Calculated properties

PtFeP2 [#11] by PET-OMat-S (machine-learned potential) => formation energy -0.4 eV per atom